DFT (r2SCAN) gives a neutral Pd-site vacancy in intermetallic Pd2Al [Pnma] (Wyckoff 4c, x = 0.16, y = 0.25, z = 0.57, palladium-rich) a formation energy without structural relaxation of 1.90 eV and a change in total magnetization of 0.0 μ_B. DFT (r2SCAN) predicts that a neutral S vacancy in SnTaS2 [P63/mmc] (S-rich) has a formation energy without structural relaxation of 4.13 eV and a change in total magnetization of 0.0 μ_B.